PBEsol run on Pb3MgGeTe5 (R3m) finished: harmonic mean of the directional hole effective masses = 0.119 m₀
PET-OMat-S (machine-learned potential) run on Nb2ZrSi2C5 (#160) (remark: doubtful: the cell is unstable against strain in DFT) finished: c44 = 21.43 GPa, Voigt-Reuss-Hill Poisson ratio ν_VRH = 0.367, longitudinal acoustic velocity (polycrystalline average) = 6.993 km/s, transverse elastic wave velocity in the polycrystal = 3.207 km/s, θ_D from the mean sound velocity = 454.2 K
PBEsol run on WHfCS (#187) finished: ΔH_f = -0.74 eV per atom
MACE-MPA-0 (machine-learned potential) run on IrTlCs2Cl6 (#225) (remark: without LO-TO splitting) finished: maximum zone-center phonon frequency (no LO-TO splitting) = 307 cm⁻¹
PBEsol run on ordered Cd0.8Hg0.2S (#160), at 8 GPa finished: atomic volume = 22.4 Å³/atom
HSE06 run on ordered AlSb0.75As0.25 (#166) finished: lowest optical phonon frequency at Γ (imaginary shown as negative) = 45.94 cm⁻¹
HSE06 run on Al4N3As (#166) finished: density of states N(E) averaged over approximately E_F ± 0.2 eV = 0.108 states/eV per atom
MS0 run on KH2PO3S (#8) finished: calculated minimum direct energy gap = 5.513 eV
HSE06 run on Au2IrRu (#119) finished: ΔH_f = 0.50 eV per atom
PET-OMAD-S (machine-learned potential) run on Ti2Hf2O (#123), +2% uniaxial strain along [110] finished: atomic volume = 15.8 Å³/atom
HSE06 run on AlScBi2O6 (#146), -0.75% biaxial strain in the (0001) plane finished: calculated minimum direct energy gap = 4.135 eV
MACE-MPA-0 (machine-learned potential) run on TaPt2 (Cmcm), +1.5% uniaxial strain along [100], other dimensions held (remark: without LO-TO splitting) finished: maximum zone-center phonon frequency (no LO-TO splitting) = 162 cm⁻¹